Calculated properties

SevenNet-l3i5 (machine-learned potential) run on ScCu2InO4 in C2/m, +1% uniaxial strain along [001] finished: volume per atom = 13.7 Å³ per atom
rigid-ion Morse (force field) run on MgCoGeO₄ in Imma finished: Hill-averaged shear modulus G_H = 72.52 GPa, E_Hill = 188.8 GPa